Relaxed structures from a DFT study of Ga on Si's site at the C core of the 90° Shockley partial in SiC (F-43m)

They can include metastable forms and reference structures, such as a clean host or a free molecule. Learned potentials proposed many of the starting structures, and made any amorphous part.

The defect in the dipole's cell (C288GaSi287, charge -1), relaxed in r2SCAN:
576
Lattice="15.0888 -15.1411 0.0158 16.9147 15.1411 -0.0209 0 0 12.3218" pbc="T T T"
Si 17.458 -12.284 0.011
C 12.053 -10.414 0.011
Si 13.836 -9.778 0.01
C 8.442 -7.879 0.017
C 13.82 -7.883 0.007
Si 15.606 -7.254 0.006
C 15.636 -5.364 0.009
C 20.927 -5.38 0.004
Si 22.712 -4.795 0.025
Si 6.6 -4.693 0.011
Si 17.425 -4.735 0.005
C 22.752 -2.899 0.021
C 27.847 -2.917 0.008
C 6.524 -2.803 0.006
C 17.536 -2.844 0.002
Si 2.874 -2.194 0.011
Si 14.035 -2.198 0.002
C 2.615 -0.308 0.033
C 14.294 -0.315 0.002
Si 0.81 0.322 0.004
Si 6.05 0.362 0.017
C 16.279 2.211 -0.003
C 27.268 2.159 0.007
Si 18.081 2.843 -0.006
Si 29.043 2.83 -0.006
Si 12.824 2.898 -0.001
C 18.154 4.735 0
C 23.548 4.688 0.03
C 12.868 4.762 0.004
Si 25.351 5.333 0.005
Si 9.348 5.381 -0.009
Si 14.629 5.378 0.002
Si 19.95 5.357 0.005
C 9.348 7.223 0.007
C 14.638 7.255 0.005
C 19.967 7.256 0.002
Si 11.104 7.851 0.022
Si 16.4 7.888 -0.001
Si 21.755 7.89 0.007
C 16.366 9.775 -0.004
C 21.731 9.791 -0.004
Si 12.833 10.353 0.01
Si 18.128 10.41 -0.007
C 18.031 12.299 -0.015
Si 14.469 12.907 -0.017
Si 10.915 0.499 0.137
Si 23.544 2.761 0.068
C 11.101 9.714 0.057
Si 24.52 -2.327 0.166
C 25.058 -0.498 0.609
Si 8.814 0.504 1.165
C 26.592 -0.493 1.318
C 9.409 -2.732 1.448
C 13.052 -12.935 1.547
C 14.738 -10.406 1.549
C 20.031 -10.367 1.53
Si 16.507 -9.77 1.547
C 11.128 -7.886 1.547
C 16.49 -7.884 1.545
C 21.777 -7.882 1.537
Si 12.929 -7.254 1.548
Si 23.551 -7.294 1.55
Si 18.264 -7.249 1.542
C 12.962 -5.352 1.548
C 18.29 -5.368 1.543
C 7.549 -5.295 1.547
Si 20.07 -4.754 1.54
Si 9.366 -4.66 1.508
Si 14.769 -4.73 1.547
C 20.149 -2.868 1.539
C 14.877 -2.837 1.548
Si 21.926 -2.274 1.549
Si 11.339 -2.152 1.526
Si 16.698 -2.204 1.539
C 22.171 -0.378 1.49
C 16.936 -0.317 1.526
Si 18.763 0.311 1.497
Si 30.173 0.312 1.512
C 3.26 2.229 1.533
C 13.648 2.218 1.54
C 18.961 2.202 1.528
C 8.449 2.316 1.465
Si 15.426 2.849 1.54
Si 20.795 2.808 1.534
Si 4.983 2.906 1.516
Si 10.202 2.942 1.525
C 15.497 4.736 1.541
C 20.845 4.714 1.544
C 26.243 4.668 1.54
C 10.224 4.785 1.541
Si 6.699 5.405 1.506
Si 11.991 5.378 1.545
Si 17.275 5.369 1.54
C 17.292 7.26 1.54
C 22.666 7.256 1.55
Si 13.75 7.872 1.548
Si 19.071 7.893 1.54
C 19.042 9.789 1.535
Si 15.466 10.395 1.538
Si 20.821 10.433 1.535
C 15.373 12.281 1.524
Si 17.109 12.931 1.524
C 16.888 14.822 1.519
Si 14.814 -12.295 1.55
Si 11.13 -9.803 1.552
Si 7.544 -7.229 1.559
C 23.544 -5.447 1.572
Si 25.293 -4.842 1.626
C 3.825 -2.812 1.555
Si 26.964 -2.332 1.555
Si 5.61 -2.143 1.568
C 5.336 -0.257 1.613
C 11.757 -0.302 1.588
Si 3.48 0.345 1.564
Si 13.501 0.327 1.558
Si 26.267 2.727 1.553
Si 22.653 5.332 1.568
C 11.994 7.239 1.558
C 13.724 9.748 1.551
C 25.264 -2.996 1.714
C 24.384 2.11 1.658
Si 23.919 0.23 1.871
C 9.092 -0.278 2.893
Si 8.602 -2.103 3.021
C 29.279 -0.336 3.012
Si 21.341 0.268 3.018
Si 27.4 0.263 2.964
Si 7.579 2.948 3.014
C 7.581 4.8 3.041
C 15.715 -12.926 3.089
Si 17.465 -12.284 3.092
C 12.05 -10.422 3.089
C 17.395 -10.402 3.087
Si 13.834 -9.782 3.087
Si 19.151 -9.758 3.08
C 8.441 -7.882 3.096
C 13.822 -7.887 3.086
C 19.132 -7.888 3.082
Si 15.608 -7.256 3.085
Si 20.899 -7.272 3.079
Si 10.235 -7.23 3.084
C 15.643 -5.366 3.084
C 20.902 -5.415 3.084
C 10.254 -5.302 3.071
Si 22.672 -4.848 3.091
Si 12.078 -4.704 3.086
Si 17.433 -4.735 3.082
Si 6.652 -4.635 3.094
C 22.674 -3.018 3.088
C 27.85 -2.904 3.102
C 12.163 -2.806 3.096
C 17.534 -2.847 3.079
C 6.646 -2.668 3.092
Si 2.867 -2.196 3.089
Si 14.024 -2.191 3.09
Si 19.328 -2.225 3.076
C 2.624 -0.306 3.087
C 14.296 -0.308 3.111
C 19.546 -0.333 3.056
Si 0.823 0.324 3.071
Si 10.866 0.343 3.091
Si 16.105 0.324 3.085
C 11.017 2.23 3.059
C 16.285 2.213 3.078
C 21.657 2.16 3.097
C 27.243 2.164 3.066
C 5.822 2.351 3.068
Si 18.087 2.842 3.073
Si 29.031 2.819 3.061
Si 12.791 2.852 3.075
C 12.85 4.731 3.083
C 18.159 4.737 3.078
C 23.545 4.684 3.129
Si 25.351 5.329 3.087
Si 9.346 5.397 3.073
Si 14.62 5.362 3.082
Si 19.956 5.361 3.083
C 9.343 7.247 3.082
C 14.633 7.243 3.085
C 19.977 7.268 3.08
Si 11.109 7.845 3.101
Si 16.398 7.882 3.081
Si 21.771 7.908 3.085
C 11.097 9.697 3.129
C 16.366 9.77 3.077
C 21.762 9.831 3.076
Si 12.83 10.355 3.094
Si 18.126 10.408 3.074
C 18.027 12.297 3.065
Si 14.464 12.915 3.056
Si 6.014 0.502 3.215
Si 23.532 2.757 3.187
Si 24.355 -2.352 3.268
C 23.844 -0.513 3.733
Si 8.106 0.51 4.25
C 22.303 -0.499 4.405
C 26.734 -0.381 4.549
C 8.439 2.318 4.549
C 13.038 -12.938 4.623
Si 14.808 -12.3 4.628
C 14.734 -10.41 4.629
C 20.03 -10.364 4.63
Si 11.148 -9.781 4.63
Si 16.504 -9.773 4.627
C 11.138 -7.873 4.623
C 16.487 -7.888 4.625
C 21.779 -7.88 4.62
Si 18.26 -7.253 4.623
Si 23.551 -7.284 4.636
Si 7.543 -7.231 4.637
Si 12.934 -7.249 4.624
C 12.967 -5.352 4.62
C 18.284 -5.375 4.622
C 23.546 -5.43 4.63
C 7.548 -5.299 4.633
Si 20.063 -4.768 4.626
Si 9.363 -4.663 4.623
Si 14.772 -4.73 4.622
C 20.134 -2.892 4.619
C 3.807 -2.831 4.623
C 14.883 -2.841 4.622
C 9.402 -2.735 4.619
Si 21.908 -2.33 4.614
Si 26.958 -2.276 4.633
Si 16.699 -2.205 4.62
Si 5.575 -2.144 4.628
C 16.938 -0.318 4.62
Si 3.418 0.336 4.647
Si 13.438 0.339 4.647
Si 18.743 0.314 4.603
Si 30.152 0.309 4.571
C 3.254 2.229 4.622
C 13.637 2.22 4.621
C 18.948 2.207 4.616
Si 15.424 2.846 4.617
Si 20.775 2.823 4.62
Si 26.337 2.806 4.638
Si 4.979 2.911 4.62
Si 10.196 2.896 4.596
C 15.494 4.734 4.622
C 20.838 4.725 4.626
C 26.278 4.712 4.622
C 10.22 4.757 4.605
Si 22.646 5.343 4.649
Si 6.701 5.403 4.594
Si 11.985 5.367 4.624
Si 17.275 5.365 4.619
C 11.993 7.231 4.635
C 17.291 7.256 4.62
C 22.663 7.262 4.63
Si 13.749 7.866 4.626
Si 19.069 7.888 4.62
C 13.726 9.74 4.624
C 19.038 9.781 4.614
Si 15.466 10.396 4.614
Si 20.815 10.423 4.614
C 15.372 12.286 4.602
Si 17.11 12.932 4.602
C 16.89 14.825 4.584
Si 25.302 -4.831 4.683
C 25.278 -2.976 4.74
Si 11.296 -2.155 4.651
C 5.163 -0.283 4.682
C 11.576 -0.272 4.694
C 24.556 2.143 4.742
Si 24.986 0.255 4.958
C 7.825 -0.285 5.96
Si 21.513 0.265 6.047
Si 8.319 -2.137 6.093
C 19.633 -0.336 6.101
C 29.361 -0.339 6.126
Si 27.565 0.261 6.083
C 21.689 2.167 6.135
C 5.874 2.255 6.144
Si 7.588 2.935 6.102
C 7.579 4.787 6.127
Si 9.348 5.38 6.142
C 9.348 7.222 6.146
C 18.031 12.299 6.146
Si 14.47 12.907 6.143
C 15.708 -12.927 6.171
Si 17.458 -12.284 6.173
C 12.052 -10.415 6.171
C 17.394 -10.398 6.168
Si 13.835 -9.779 6.17
Si 19.149 -9.74 6.163
C 8.442 -7.879 6.178
C 13.82 -7.884 6.166
C 19.136 -7.87 6.163
Si 15.606 -7.255 6.166
Si 20.91 -7.25 6.165
Si 10.24 -7.24 6.164
C 15.635 -5.364 6.162
C 20.926 -5.38 6.167
C 10.27 -5.328 6.151
Si 22.712 -4.795 6.179
Si 6.6 -4.693 6.172
Si 12.089 -4.716 6.162
Si 17.424 -4.736 6.161
C 22.751 -2.899 6.183
C 27.849 -2.918 6.168
C 6.524 -2.803 6.167
C 12.194 -2.825 6.161
C 17.535 -2.845 6.159
Si 2.874 -2.194 6.172
Si 14.035 -2.198 6.163
Si 19.339 -2.224 6.154
C 2.615 -0.308 6.193
C 14.294 -0.315 6.164
Si 0.81 0.322 6.165
Si 16.095 0.322 6.152
Si 6.05 0.362 6.178
C 16.279 2.211 6.159
C 27.267 2.158 6.167
C 11.072 2.342 6.153
Si 18.081 2.842 6.156
Si 23.543 2.759 6.227
Si 29.042 2.829 6.155
Si 12.825 2.898 6.161
C 18.154 4.735 6.162
C 23.548 4.687 6.189
C 12.868 4.762 6.166
Si 25.35 5.332 6.166
Si 14.629 5.378 6.164
Si 19.95 5.357 6.166
C 14.638 7.255 6.167
C 19.967 7.256 6.163
Si 11.105 7.85 6.176
Si 16.4 7.888 6.161
Si 21.755 7.89 6.168
C 11.103 9.711 6.197
C 16.366 9.775 6.157
C 21.731 9.791 6.158
Si 12.834 10.352 6.161
Si 18.128 10.41 6.154
Si 24.519 -2.33 6.335
Si 10.915 0.499 6.299
C 25.056 -0.499 6.771
Si 8.814 0.505 7.326
C 26.591 -0.494 7.479
C 23.595 -5.481 7.626
C 9.41 -2.732 7.609
C 22.169 -0.365 7.644
C 8.449 2.317 7.626
C 13.051 -12.935 7.708
Si 14.812 -12.296 7.711
C 14.736 -10.408 7.709
C 20.03 -10.37 7.691
Si 11.13 -9.803 7.713
Si 16.504 -9.772 7.708
C 11.128 -7.886 7.708
C 16.485 -7.887 7.705
C 21.776 -7.882 7.699
Si 12.929 -7.254 7.708
Si 18.258 -7.251 7.706
Si 23.554 -7.29 7.697
Si 7.544 -7.229 7.72
C 12.963 -5.353 7.708
C 18.27 -5.37 7.693
C 7.549 -5.295 7.708
Si 20.055 -4.762 7.713
Si 9.367 -4.66 7.669
Si 14.77 -4.731 7.706
C 20.145 -2.87 7.696
C 3.824 -2.812 7.716
C 14.878 -2.838 7.708
Si 21.925 -2.267 7.719
Si 26.961 -2.335 7.716
Si 11.339 -2.152 7.687
Si 16.699 -2.206 7.7
Si 5.609 -2.143 7.729
C 11.757 -0.301 7.75
C 16.937 -0.318 7.687
Si 3.48 0.344 7.725
Si 13.502 0.327 7.72
Si 18.766 0.309 7.66
Si 30.172 0.311 7.673
C 3.26 2.228 7.694
C 13.648 2.218 7.702
C 18.962 2.201 7.689
Si 26.266 2.728 7.714
Si 15.426 2.849 7.701
Si 20.796 2.807 7.694
Si 4.983 2.905 7.677
Si 10.201 2.946 7.685
C 15.496 4.737 7.703
C 20.846 4.714 7.704
C 26.243 4.669 7.7
C 10.22 4.791 7.699
Si 22.654 5.331 7.729
Si 6.698 5.408 7.669
Si 11.988 5.381 7.705
Si 17.275 5.368 7.702
C 11.99 7.242 7.717
C 17.291 7.26 7.702
C 22.667 7.255 7.71
Si 13.745 7.873 7.708
Si 19.07 7.892 7.702
C 13.717 9.749 7.71
C 19.041 9.788 7.697
Si 15.462 10.395 7.698
Si 20.82 10.432 7.696
C 15.372 12.28 7.685
Si 17.108 12.93 7.684
C 16.887 14.821 7.679
Si 25.29 -4.848 7.772
C 5.336 -0.257 7.774
C 24.384 2.113 7.817
C 25.265 -3 7.875
Si 23.916 0.234 8.034
C 9.092 -0.277 9.054
Si 27.399 0.263 9.125
C 12.049 -10.422 9.25
C 17.389 -10.409 9.248
Si 13.833 -9.783 9.248
Si 19.144 -9.765 9.241
C 13.82 -7.888 9.247
C 19.118 -7.906 9.243
Si 15.606 -7.257 9.246
Si 20.881 -7.267 9.24
Si 10.236 -7.23 9.245
C 15.639 -5.368 9.245
C 20.795 -5.448 9.244
C 10.256 -5.302 9.232
Si 12.08 -4.704 9.247
Si 17.43 -4.739 9.243
C 22.668 -2.932 9.242
C 17.534 -2.849 9.24
Si 2.866 -2.197 9.25
Si 19.332 -2.229 9.237
Si 8.602 -2.103 9.182
C 2.623 -0.307 9.248
C 19.549 -0.334 9.217
C 29.279 -0.336 9.173
Si 0.821 0.322 9.232
Si 16.107 0.322 9.246
Si 21.346 0.271 9.182
C 11.016 2.234 9.22
C 16.286 2.212 9.239
C 27.242 2.165 9.227
C 5.822 2.35 9.229
Si 18.089 2.84 9.234
Si 29.03 2.818 9.222
Si 7.578 2.95 9.175
Si 12.79 2.854 9.237
C 12.847 4.734 9.244
C 18.16 4.736 9.239
C 7.58 4.8 9.203
Si 25.352 5.33 9.248
Si 9.342 5.405 9.234
Si 14.618 5.363 9.243
Si 19.957 5.36 9.243
C 14.63 7.244 9.246
C 9.337 7.252 9.243
C 19.977 7.266 9.241
Si 16.395 7.882 9.242
Si 21.771 7.907 9.246
C 16.362 9.77 9.238
C 21.762 9.831 9.237
Si 18.124 10.407 9.235
C 18.026 12.296 9.226
Si 14.463 12.915 9.217
C 15.712 -12.929 9.25
Si 17.462 -12.289 9.253
C 8.441 -7.881 9.257
Ga 22.67 -4.866 9.251
Si 6.652 -4.635 9.254
C 27.849 -2.903 9.264
C 12.165 -2.806 9.257
C 6.646 -2.668 9.253
Si 14.026 -2.192 9.251
C 14.297 -0.309 9.272
Si 10.865 0.346 9.252
C 21.659 2.165 9.258
Si 23.533 2.759 9.348
C 23.546 4.686 9.29
Si 11.102 7.85 9.263
C 11.091 9.7 9.29
Si 12.821 10.356 9.255
Si 24.346 -2.341 9.426
Si 6.014 0.502 9.376
C 23.85 -0.487 9.899
Si 8.106 0.511 10.411
C 22.308 -0.477 10.581
C 26.736 -0.378 10.712
Si 30.152 0.308 10.732
C 8.438 2.319 10.71
C 16.889 14.824 10.746
C 13.037 -12.939 10.784
Si 14.807 -12.301 10.789
C 14.732 -10.411 10.79
C 20.029 -10.366 10.791
Si 11.149 -9.78 10.791
Si 16.502 -9.775 10.788
C 11.139 -7.872 10.784
C 16.483 -7.89 10.787
C 21.778 -7.88 10.78
Si 18.256 -7.255 10.781
Si 23.554 -7.279 10.811
Si 7.543 -7.23 10.798
Si 12.935 -7.248 10.786
C 12.969 -5.353 10.783
C 18.266 -5.376 10.794
C 7.549 -5.299 10.794
Si 20.051 -4.775 10.774
Si 9.364 -4.662 10.784
Si 14.774 -4.731 10.785
C 20.134 -2.892 10.782
C 3.807 -2.831 10.784
C 14.885 -2.842 10.784
C 9.402 -2.734 10.78
Si 21.91 -2.318 10.762
Si 26.954 -2.275 10.793
Si 11.296 -2.154 10.811
Si 16.702 -2.207 10.781
Si 5.575 -2.144 10.789
C 5.162 -0.283 10.843
C 16.941 -0.319 10.781
Si 3.418 0.336 10.807
Si 13.438 0.339 10.807
Si 18.746 0.313 10.763
C 3.253 2.228 10.783
C 13.637 2.22 10.781
C 18.95 2.206 10.778
Si 15.424 2.846 10.777
Si 20.777 2.822 10.783
Si 26.339 2.81 10.8
Si 4.979 2.911 10.781
Si 10.194 2.901 10.758
C 15.494 4.734 10.782
C 20.839 4.724 10.789
C 26.28 4.715 10.783
C 10.216 4.763 10.769
Si 22.647 5.343 10.81
Si 6.699 5.407 10.753
Si 11.982 5.371 10.786
Si 17.274 5.365 10.78
C 11.988 7.235 10.799
C 17.29 7.256 10.781
C 22.664 7.262 10.791
Si 13.745 7.867 10.788
Si 19.069 7.887 10.781
C 13.719 9.741 10.788
C 19.038 9.781 10.774
Si 15.461 10.396 10.776
Si 20.815 10.423 10.775
C 15.37 12.286 10.763
Si 17.109 12.932 10.763
C 23.595 -5.464 10.896
Si 25.3 -4.835 10.858
C 25.276 -2.974 10.899
C 11.576 -0.271 10.854
C 24.56 2.153 10.908
Si 24.99 0.267 11.12
C 7.825 -0.285 12.121
Si 21.518 0.266 12.209
Si 27.567 0.262 12.244
C 15.708 -12.927 12.332
C 17.394 -10.398 12.329
Si 19.149 -9.74 12.322
C 19.136 -7.869 12.323
Si 10.24 -7.239 12.325
Si 20.91 -7.25 12.318
C 10.27 -5.327 12.312
Si 12.089 -4.716 12.323
C 12.194 -2.825 12.321
Si 19.341 -2.223 12.31
Si 8.319 -2.137 12.254
C 19.635 -0.335 12.265
C 29.362 -0.339 12.288
Si 16.095 0.322 12.312
C 21.689 2.167 12.303
C 5.874 2.255 12.305
C 11.072 2.343 12.313
Si 7.588 2.935 12.262
C 7.579 4.787 12.288
